* orthorhombic osmium(IV) sulfide [Pnnm, no. 58]: r²SCAN K0 182 GPa
* monoclinic La5Cu2 [C2/c, no. 15]: r²SCAN K0 31 GPa
* cubic PMW: r²SCAN K0 147 GPa
* orthorhombic Nd5Ni6In11 [Cmmm, no. 65]: r²SCAN K0 85 GPa
* monoclinic SrGe(PO4)2 [C2/m, no. 12]: r²SCAN K0 87 GPa
* zinc blende beryllium polonide [F-43m, no. 216]: r²SCAN K0 51 GPa
* hexagonal Zr5Pb3Sn [P63/mcm, no. 193]: r²SCAN K0 104 GPa
* trigonal Na4Ti5O12: r²SCAN K0 147 GPa